{"formula": "amorphous SiO2 with 2.1 OSiMe3 and 2.1 OH per nm²", "case": "etch step (*O)3Si(OH) + HF(g) + H2O(g) → (*O)2SiF(OH) + *OH + H2O(g) (HF breaking the Si-O back bond, with H2O as the proton's relay), at the Si that starts bonded to O at 1.60, O at 1.61, O at 1.62 and O at 1.65 Å, whose 1.61 Å bond breaks, 1.45 nm² cell", "xc": "rev-vdW-DF2//r²SCAN+rVV10", "remark": "not checked against measurements; one patch of a glass that a learned potential made; one site of one small amorphous model; the product is barely a minimum", "reaction energy ΔEr (free reactants to adsorbed products, desorption excluded) [eV]": 0.40}